DFT results

Li₅PrZnSb₃ (No. 160) / r²SCAN+rVV10 / volume: 20.3 Å³ per atom
molybdenum nitride trichloride (MoNCl₃) (No. 87) / PBE / magnetic moment per atom: 0.00 μ_B/atom
LuBeAlC₂ (No. 156) / r2SCAN / calculated minimum direct band gap: 1.78 eV
Ba₃Gd₂Co₂O₁₀ (No. 150) / r2SCAN / ρ_calc: 5.09 g cm⁻³ / energy above the convex hull of competing phases: 118 meV/atom / cohesive energy (E_coh): 5.58 eV atom⁻¹
cesium magnesium bromide (CsMgBr₃) (No. 194) / PBE / volume: 35.1 Å³ per atom
Th₂MnAl₄ (No. 63) / r2SCAN / ρ_calc: 6.68 g cm⁻³ / energy above the convex hull of competing phases: 50 meV/atom / cohesive energy (E_coh): 4.61 eV atom⁻¹ / DOS(E_F): 0.44 per eV per atom
Ba₂LuAuO₄ (No. 123) / r²SCANh / magnetic moment per atom: 0.00 μ_B/atom
BaAu₂P₄ (No. 70) / r2SCAN / ΔE_f: -0.56 eV atom⁻¹
Bi2Te3-type indium(III) telluride / HSE06 / calculated band gap: 0.00 eV; vs experiment: In2Te3 (α, F-43m): band gap 1.1 eV (298 K)
chalcopyrite lithium gallium selenide / a fit to the RPA's screening (on r²SCAN's bands) / inverse screening length: 1.16 Å⁻¹
ZrSb (No. 194) / PBE / ΔE_f: -0.66 eV atom⁻¹
Cs₂TlCuF₆ (No. 65) / r2SCAN / volume: 18.4 Å³ per atom
LiFeScSe₃ (No. 182) / r²SCAN+rVV10 / ρ_calc: 4.94 g cm⁻³ / energy above the convex hull of competing phases: 62 meV/atom / cohesive energy (E_coh): 4.43 eV atom⁻¹
BeFeF₄ (No. 63) / PBE / magnetic moment per atom: 0.00 μ_B/atom
HfMoI₇ (No. 12) / r²SCAN+rVV10 / volume: 38.3 Å³ per atom
TiFeAs (No. 62) / r2SCAN / volume: 14.1 Å³ per atom
LiBiSe₂ (No. 164) / HSEsol / calculated minimum direct band gap: 1.57 eV / calculated band gap in the presence of spin-orbit coupling: 0.83 eV / ρ_calc: 6.60 g cm⁻³ / energy above the convex hull of competing phases: 27 meV/atom
V₂F₅ (No. 15) / r²SCAN+rVV10 / ΔE_f: -3.20 eV atom⁻¹
CsCuCdSe₂ (No. 119) / r²SCAN+rVV10 / ΔE_f: -0.81 eV atom⁻¹
ScNbO (P4/nmm) / r2SCAN / magnetic moment per atom: 0.00 μ_B/atom
ZrP₂S₆ (No. 84) / HSE06 / calculated band gap: 2.52 eV
AlSCl (No. 160) / r²SCAN+rVV10 / volume: 20.4 Å³ per atom
Rb₃Mn₂Pd₂F₁₂ (No. 8) / r²SCAN+U / volume: 15.5 Å³ per atom
LaMgSi (No. 129) / r2SCAN / volume: 24.4 Å³ per atom